First-principles data

the gas-phase dissociation RuCl(OH) → Ru(OH) + Cl; PBE0-D3(BJ)//ωB97X-D3(BJ) (remark: not checked against measurements); dissociation energy at 0 K: 4.24 eV
Br atom loss from gaseous TeBr3 to form TeBr2; PBE0-D3(BJ)//ωB97X-D3(BJ) (remark: not checked against measurements); dissociation energy at 0 K: 1.30 eV
Te(OH) + OH dissociation channel of the isolated Te(OH)2 molecule; r²SCAN-D4//ωB97X-D3(BJ) (remark: not checked against measurements); dissociation energy at 0 K: 2.78 eV
gas-phase dissociation nPrOH → CH3CH2CHOH + H, parent molecule: 1-propanol; CCSD(T)//ωB97X-D3(BJ) (remark: not checked against measurements); dissociation energy at 0 K: 4.04 eV
gas-phase dissociation GaCl3(OMe2) → GaCl2(OMe2) + Cl; PBE0-D3(BJ)//ωB97X-D3(BJ) (remark: not checked against measurements); dissociation energy at 0 K: 4.36 eV
the gas-phase dissociation InHCl2 → InHCl + Cl; r²SCAN-D4//ωB97X-D3(BJ) (remark: not checked against measurements); dissociation energy at 0 K: 3.86 eV
the gas-phase dissociation SnMe3(OPh) → SnMe3 + OPh; r²SCAN-D4//ωB97X-D3(BJ) (remark: not checked against measurements); dissociation energy at 0 K: 2.75 eV
reaction VS(g) → V(g) + S(g); B2GP-PLYP-D3(BJ)//ωB97X-D3(BJ) (remark: not checked against measurements; a ground state's spin is unsure); dissociation energy at 0 K: 4.12 eV
F atom loss from gaseous RuOF3 to form RuOF2; ωB97M-V//ωB97X-D3(BJ) (remark: not checked against measurements); dissociation energy at 0 K: 2.93 eV
gas-phase dissociation HfCl4(thf) → HfCl4 + THF, thf: tetrahydrofuran; ωB97M-V//ωB97X-D3(BJ) (remark: not checked against measurements); dissociation energy at 0 K: 1.00 eV
F atom loss from gaseous FeOF to form FeO; CCSD(T)//ωB97X-D3(BJ) (remark: not checked against measurements; some of this molecule's thresholds have a large triples correction; a ground state's spin is unsure); dissociation energy at 0 K: 5.26 eV
Br atom loss from gaseous SO2Br to form SO2; ωB97M-V//ωB97X-D3(BJ) (remark: not checked against measurements); dissociation energy at 0 K: -0.10 eV
gas-phase dissociation SiH3(CH2SiMe3) → SiH3 + CH2SiMe3; ωB97M-V//ωB97X-D3(BJ) (remark: not checked against measurements); dissociation energy at 0 K: 3.81 eV
F atom loss from gaseous SbO2F to form SbO2; CCSD(T)//ωB97X-D3(BJ) (remark: not checked against measurements); dissociation energy at 0 K: 3.91 eV
gas-phase dissociation In(iPr)2 → In(iPr) + iPr; ωB97M-V//ωB97X-D3(BJ) (remark: not checked against measurements); dissociation energy at 0 K: 0.77 eV
the gas-phase dissociation SbHMe → SbH + CH3; ωB97M-V//ωB97X-D3(BJ) (remark: not checked against measurements); dissociation energy at 0 K: 2.23 eV
Br atom loss from gaseous WBr2 to form WBr; ωB97M-V//ωB97X-D3(BJ) (remark: not checked against measurements); dissociation energy at 0 K: 3.85 eV
gas-phase dissociation BH2(OiPr) → BH(OiPr) + H; CCSD(T)//ωB97X-D3(BJ) (remark: not checked against measurements); dissociation energy at 0 K: 4.42 eV
gas-phase dissociation Si(vinyl)3 → Si(vinyl)2 + C2H3; B2GP-PLYP-D3(BJ)//ωB97X-D3(BJ) (remark: not checked against measurements); dissociation energy at 0 K: 2.95 eV
the gas-phase dissociation PH(OMe) → P(OMe) + H; PBE0-D3(BJ)//ωB97X-D3(BJ) (remark: not checked against measurements); dissociation energy at 0 K: 3.04 eV
the gas-phase dissociation NiCl2 → NiCl + Cl; PBE0-D3(BJ)//ωB97X-D3(BJ) (remark: not checked against measurements); dissociation energy at 0 K: 3.90 eV
gas-phase dissociation CoMe(CO)4 → Co(CO)4 + CH3; r²SCAN-D4//ωB97X-D3(BJ) (remark: not checked against measurements; the double hybrid and the other functionals disagree); dissociation energy at 0 K: 1.66 eV
the gas-phase dissociation Hf(EtCp)(NMe2) → Hf(NMe2) + EtCp; r²SCAN-D4//ωB97X-D3(BJ) (remark: not checked against measurements); dissociation energy at 0 K: 4.10 eV
gas-phase dissociation BCl(NEtMe) → BCl + NEtMe; PBE0-D3(BJ)//ωB97X-D3(BJ) (remark: not checked against measurements); dissociation energy at 0 K: 3.86 eV
gas-phase dissociation WCp2H → WCp2 + H; r²SCAN-D4//ωB97X-D3(BJ) (remark: not checked against measurements); dissociation energy at 0 K: 3.03 eV
gas-phase dissociation BCl3(OMe2) → BCl2(OMe2) + Cl; CCSD(T)//ωB97X-D3(BJ) (remark: not checked against measurements); dissociation energy at 0 K: 4.93 eV
gas-phase dissociation RuCpCl(CO) → RuCl(CO) + Cp; r²SCAN-D4//ωB97X-D3(BJ) (remark: not checked against measurements; a ground state's spin is unsure); dissociation energy at 0 K: 4.02 eV
Ru(CO)3 + CO dissociation channel of the isolated Ru(CO)4 molecule; ωB97M-V//ωB97X-D3(BJ) (remark: not checked against measurements); dissociation energy at 0 K: 1.61 eV
unimolecular gas-phase decomposition of W(NH2) to W + NH2; r²SCAN-D4//ωB97X-D3(BJ) (remark: not checked against measurements; includes a large, rough spin-orbit shift; a ground state's spin is unsure); dissociation energy at 0 K: 3.31 eV
H atom loss from gaseous SiH(NCO) to form Si(NCO); r²SCAN-D4//ωB97X-D3(BJ) (remark: not checked against measurements); dissociation energy at 0 K: 2.95 eV
gas-phase dissociation PtCp(OH) → PtCp + OH; B2GP-PLYP-D3(BJ)//ωB97X-D3(BJ) (remark: not checked against measurements); dissociation energy at 0 K: 3.92 eV
gas-phase dissociation LaCl2(OiPr) → LaCl(OiPr) + Cl; PBE0-D3(BJ)//ωB97X-D3(BJ) (remark: not checked against measurements); dissociation energy at 0 K: 5.20 eV